Simulation summary

Br2 Si1 Y2 in P-3m1
functional: r2SCAN+D4
D_calc: 4.18 g/cm³
E_compound − E_competing phases: -25 meV atom⁻¹

MgGeAs2 in I-42d
functional: r2SCAN
D_calc: 4.15 g/cm³
E_compound − E_competing phases: 8 meV atom⁻¹
cohesive energy: 3.19 eV per atom

Bi3 I1 O4 in Pna21
functional: r2SCAN+rVV10
D_calc: 8.00 g/cm³
E_compound − E_competing phases: 4 meV atom⁻¹
cohesive energy: 3.84 eV per atom

Co2 Ge1 Mg3 in Fd-3m
functional: r2SCAN
D_calc: 4.66 g/cm³
E_compound − E_competing phases: 80 meV atom⁻¹
cohesive energy: 3.17 eV per atom
Fermi-level density of states: 0.44 per eV per atom

Ca2As2O7 (calcium pyroarsenate) in P41212
functional: r2SCAN
D_calc: 3.85 g/cm³
cohesive energy: 4.98 eV per atom

O6 Si2 Ti1 in C2
functional: r2SCAN
D_calc: 2.58 g/cm³
E_compound − E_competing phases: 53 meV atom⁻¹
cohesive energy: 6.52 eV per atom

Cu3 Ga1 in I4/mmm
functional: r2SCAN
D_calc: 8.92 g/cm³
E_compound − E_competing phases: 7 meV atom⁻¹
cohesive energy: 3.73 eV per atom
Fermi-level density of states: 0.28 per eV per atom

Ac1 As2 Ni2 in Pnma
functional: PBEsol
D_calc: 9.04 g/cm³
E_compound − E_competing phases: 10 meV atom⁻¹
Fermi-level density of states: 0.44 per eV per atom

Cs1 Hg4 in I4/mmm
functional: r2SCAN+rVV10
D_calc: 9.75 g/cm³
E_compound − E_competing phases: 10 meV atom⁻¹
cohesive energy: 0.98 eV per atom
Fermi-level density of states: 0.45 per eV per atom

Ge1 S3 Sc4 in Pnnm
functional: r2SCAN
D_calc: 3.86 g/cm³
E_compound − E_competing phases: 36 meV atom⁻¹
cohesive energy: 5.43 eV per atom
Fermi-level density of states: 0.41 per eV per atom

As2 Cd1 Mg1 Sr2 Te1 in R3m
functional: r2SCAN+rVV10
D_calc: 4.94 g/cm³
E_compound − E_competing phases: 9 meV atom⁻¹
cohesive energy: 3.51 eV per atom

ordered K0.5Li0.5Ba0.5Sr0.5H3 in F-43m
functional: r2SCAN
D_calc: 2.80 g/cm³
E_compound − E_competing phases: 159 meV atom⁻¹
cohesive energy: 2.44 eV per atom